{"formula": "FrAl2F7", "sg": "P2/m, #10", "xc": "r2SCAN", "hole mass (along b) [m_e]": 3.8, "hole mass (at 7° from [10−1]) [m_e]": 28}
{"formula": "TlLaSiS4", "sg": "P2_1, #4", "xc": "r2SCAN+rVV10", "hole mass (along b) [m_e]": 0.38, "hole mass (at 8° from the normal to the ab plane) [m_e]": 10, "hole mass (at 8° from a) [m_e]": 19}
{"formula": "Ga2Te2Se", "sg": "Imm2, #44", "xc": "r2SCAN+rVV10", "hole mass (along a) [m_e]": 0.28, "hole mass (along c) [m_e]": 0.95}
{"formula": "Rb2PrGdO4", "sg": "P-3m1, #164", "xc": "r2SCAN", "hole mass (in the ab plane) [m_e]": 4.7}
{"formula": "Na2CeUSe4", "sg": "P2/m, #10", "xc": "r2SCAN+rVV10", "hole mass (along a) [m_e]": 2.8, "hole mass (along b) [m_e]": 5.6}
{"formula": "C12H21N2NaS", "sg": "P-1, #2", "xc": "r2SCAN+rVV10", "hole mass (at 5° from [101]) [m_e]": 4.1, "hole mass (at 13° from [11−1]) [m_e]": 38}
{"formula": "KHg2MnBr8", "sg": "P-1, #2", "xc": "r2SCAN+U+rVV10", "hole mass (at 3° from [011]) [m_e]": 0.69, "hole mass (at 13° from [110]) [m_e]": 2.7, "hole mass (at 13° from [1−11]) [m_e]": 26}
{"formula": "Eu3NbO7", "sg": "P-1, #2", "xc": "r2SCAN", "hole mass (at 10° from [1−10]) [m_e]": 6.8, "hole mass (at 5° from c) [m_e]": 10, "hole mass (at 10° from [110]) [m_e]": 32}
{"formula": "Rb2AgEuF6", "sg": "P-1, #2", "xc": "r2SCAN", "hole mass (at 12° from [1−11]) [m_e]": 1.8, "hole mass (at 11° from [11−1]) [m_e]": 2.0, "hole mass (at 2° from [1−1−1]) [m_e]": 5.6}
{"formula": "C3H10Cd2N2Se2", "sg": "Cmc2_1, #36", "xc": "r2SCAN+rVV10", "hole mass (along c) [m_e]": 1.6, "hole mass (along b) [m_e]": 2.2, "hole mass (along a) [m_e]": 24}
{"formula": "SrGeSe2", "sg": "Pmc2_1, #26", "xc": "r2SCAN+rVV10", "hole mass (along a) [m_e]": 0.34, "hole mass (along c) [m_e]": 0.84, "hole mass (along b) [m_e]": 0.88}
{"formula": "KTP-type NaTiO(PO4)", "xc": "r2SCAN", "hole mass (along c) [m_e]": 7.8, "hole mass (along a) [m_e]": 12, "hole mass (along b) [m_e]": 38}
{"formula": "RbV2SbO8", "sg": "Pnma", "xc": "r2SCAN", "hole mass (along b) [m_e]": 2.2, "hole mass (along a) [m_e]": 19, "hole mass (along c) [m_e]": 40}
{"formula": "Ba2AgNi3F12", "sg": "C2/m", "xc": "r2SCAN+U", "hole mass (at 12° from the normal to the bc plane) [m_e]": 3.4, "hole mass (at 12° from c) [m_e]": 12, "hole mass (along b) [m_e]": 13}
{"formula": "RbCuMoCl6", "sg": "C2, #5", "xc": "r2SCAN+U+rVV10", "hole mass (at 21° from [10−1]) [m_e]": 5.5, "hole mass (at 14° from [101]) [m_e]": 24}
{"formula": "C16H13BrN2O2", "sg": "P-1, #2", "xc": "r2SCAN+rVV10", "hole mass (at 13° from the normal to the ab plane) [m_e]": 13, "hole mass (at 15° from a) [m_e]": 21, "hole mass (at 12° from b) [m_e]": 30}